PBEsol run on Zr diffusion in bulk Ru (remark: the same calculation in r2SCAN missed its lab check) finished: relative energy of substitutional Zr, referenced to the most stable Zr state there = 0.00 eV, relative stability of the Zr_Ru–V_Ru pair (energy above the most stable Zr state there) = 2.60 eV
RPBE run on GB diffusion of Zr in the Σ5 (310)[001] symmetric tilt GB of fcc Rh (remark: the same calculation in r2SCAN missed its lab check) finished: relative energy of substitutional Zr, referenced to the most stable Zr state there = 0.00 eV, energy penalty for Zr as an interstitial or interstitialcy relative to its most stable state there = 0.80 eV